When the gas-phase proton-transfer reaction WOF4 + CH3SH → WO(CH3S)F3 + HF is calculated with ωB97X-D3(BJ), the r(W–S) for the bond formed in the first product is 2.33 Å, the Mayer's bond order for the new tungsten-sulfur bond in the first-listed product is 1.20, the net atomic charge of W in the first product by Hirshfeld partitioning is 0.86 e, the length of the newly formed H–F bond in the second product is 0.93 Å and the Mayer bond order of the second product's new hydrogen–fluorine bond is 0.97.